Computed values

[HSE06] Ag₂BeSnS₄ (I4̄): calculated band gap = 2.08 eV
[r2SCAN] Hf₃In₂N₂ (R3̄m): calculated band gap = 0.00 eV
[HSE06] orthorhombic YF3 (Pnma): calculated band gap = 10.26 eV
[r2SCAN] Cu4AuZn (P21/m): calculated band gap = 0.00 eV